WC gives SnSi4C5 (I-4m2) a calculated Eg^dir of 1.123 eV. DFT-PBEsol predicts that Ga2Al4N5P (P3m1) (+1.5% biaxial strain in the (11-20) plane) has a volume of 12.3 A^3/atom. DFT-r2SCAN predicts that ordered TiSi0.5Ge0.5 (P2/m) has an E_f of -0.50 eV/atom. BLYP predicts that ZnCdSi2As4 (I-4) (remark: doubtful: the gap is so narrow that the bands may be crossed or inverted) has a calculated Eg^dir of 0.125 eV. HSE12s gives Al3Co2Ni (P4/mmm) a calculated band gap of 0.00 eV. PET-OMAD-S+D3(BJ) (machine-learned potential) predicts that Al2Ga3InP6 (Pmm2) has a G_VRH of 40.01 GPa, an aggregate Young's modulus Y (VRH) of 103.3 GPa, a VRH Poisson's ratio of 0.291, a Vickers hardness predicted by an empirical model of 6.041 GPa, a vL (polycrystal) of 5.969 km/s and a vt (polycrystal) of 3.241 km/s. DFT-PBEsol predicts that SrNiSi (P4/nmm) has a volume of 22.4 A^3/atom. DFT-HSE06 predicts that NaBO2 (Cmc21) (-1.5% uniaxial deformation along [010]) has a calculated band gap of 5.85 eV. DFT-HSE06 predicts that Ag3CrSe4 (P-43m) (remark: doubtful: the cell isn't fully relaxed) has an E_f of -0.18 eV/atom. DFT-PBEsol gives ZnCdMgO3 (P3m1) (-1.5% equibiaxial strain in (0001)) a total energy per atom referenced to zero strain of 3.615 meV atom⁻¹ and a mean in-plane stress σ∥ (positive = tensile) of -2.858 GPa. TPSS gives Pt2Mn (Immm) (remark: not the ground state) an average DOS within approximately ±0.2 eV of the Fermi level of 1.091 states/eV per atom, an average band velocity magnitude at EF of 3.491 10⁵ m/s, a near-EF spin polarization of 37.22 % and a highest spin moment of any atom of 3.648 μB. DFT-PBEsol predicts that TiSiC2 (P-4m2) has a θD^el of 591.3 K. WC predicts that In3Ga2P5 (I-4m2) has a calculated Eg^dir of 0.878 eV. HSE12s gives ordered Sn0.25Si0.75 (R-3m) (-1.5% equibiaxial strain in (0001)) a volume of 22.8 A^3/atom. MACE-MPA-0 (machine-learned potential) predicts that Mn5Fe (P-62m) has a G_VRH of 81.09 GPa, an aggregate Young's modulus Y (VRH) of 218.2 GPa, a single-crystal elastic constant C11 of 367.9 GPa, a single-crystal elastic constant C12 of 196.9 GPa, a single-crystal elastic constant C13 of 143.5 GPa and a single-crystal elastic constant C33 of 414.6 GPa. DFT-HSE06 gives Pb4SSe2Te (R3m) a wavenumber of the lowest-lying optical phonon at the Brillouin zone centre (negative if imaginary) of 15.74 cm-1.